| formula | space group | system | method | remark | result |
|---|---|---|---|---|---|
| tausonite (strontium titanium oxide) | - | -4.5% biaxial strain parallel to (001) | MACE-MPA-0 (machine-learned potential) | - | strain energy per atom 63.13 meV/atom; half-trace of the in-plane stress tensor (compression negative) -20.15 GPa |
| TaNbCN | Cm | -1.2% uniaxial strain along [100] | PET-MAD-S 1.6 (machine-learned potential) | - | strain energy per atom 1.856 meV/atom; σ (uniaxial, tension positive) -4.465 GPa |
| N$_2$NbZr | P4/mmm, #123 | +2.4% biaxial strain parallel to (001) | r2SCAN | doubtful | strain energy per atom 23.75 meV/atom |
| Ga$_3$In$_2$PSb$_4$ | R3m, #160 | -3% biaxial strain parallel to (10$\bar{1}$0) | PET-MAD-S 1.6 (machine-learned potential) | - | strain energy per atom 16.43 meV/atom; half-trace of the in-plane stress tensor (compression negative) -3.026 GPa |
| CdMg$_4$O$_5$ | I$\bar{4}$m2, #119 | +1.6% biaxial strain parallel to (001) | r2SCAN | - | strain energy per atom 1.688 meV/atom; half-trace of the in-plane stress tensor (compression negative) 1.212 GPa |
| ReMo2S5Se | - | free-standing 2D crystal, biaxial in-plane strain ε = -0.8% | CHGNet 0.3.0 (machine-learned potential) | - | strain energy per atom 2.006 meV/atom; average in-plane stress σ$_{2D}$ (+ tensile, − compressive) -1.281 N/m |
| As$_6$SbSn$_5$ | Cm, #8 | -0.5% biaxial strain parallel to (100) | vdW-DF-cx | doubtful: it includes the strain energy of another functional's geometry | strain energy per atom -1.554 meV/atom |
| Al (aluminum) | Fm$\bar{3}$m, #225 | -3.6% biaxial strain parallel to (110) | PBE | doubtful | strain energy per atom 14.31 meV/atom |